{"formula": "AlGa2AsSe3", "sg": "#8", "case": "(010) surface plane, 3.9 Å thick", "xc": "WC", "ionization potential [eV]": 6.03}
{"formula": "Sn2InSbTe5", "sg": "Cmc21", "case": "sheet, 2 layers", "xc": "rVV10", "ionization potential [eV]": 4.59}